r²SCAN+rVV10 run on Li6Cu2ZnGe3 (100) surface (Imm2) finished: work function = 3.99 eV
r²SCAN run on CuGe2 (111) surface (Fm-3m) finished: work function = 4.59 eV
r²SCAN run on TaNbNi6 (P4/mmm), (116) surface, no spin finished: work function = 4.35 eV
PBEsol run on Li3Pd4Al (211) surface (Im-3m) finished: work function = 3.75 eV
r²SCAN run on TiW3 (013) surface (Immm) finished: work function = 3.99 eV
r²SCAN run on HoScPd (Pnma), (101) surface finished: work function = 3.25 eV
r²SCAN run on Y5ZnSe4 (310) surface (I4/m) finished: work function = 3.00 eV
r²SCAN run on Fe3Rh (110) surface (Fm-3m) finished: work function = 4.74 eV